DFT results

- amorphous phase of SiO2, one CO2 molecule, at the saddle point of the hop through one cell's limiting aperture, a ring window of 7 Si and 7 O atoms, centered 2.06 Å from the closest atom of the undeformed glass, nearest contact C–O 2.55 Å: r2SCAN+rVV10 (remark: a learned potential made the glass) harmonic vibrational frequency of the guest's highest mode with the glass atoms frozen 2400 cm⁻¹, guest harm. vib. freq. (2nd highest, glass fixed) 1350 cm⁻¹, 3rd highest harmonic frequency of the guest (host atoms fixed) 630 cm⁻¹, harmonic vibrational frequency of the guest's 4th highest mode with the glass atoms frozen 630 cm⁻¹, harmonic vibrational frequency of the guest's 5th highest mode with the glass atoms frozen 260 cm⁻¹, harmonic vibrational frequency of the guest's 6th highest mode with the glass atoms frozen 180 cm⁻¹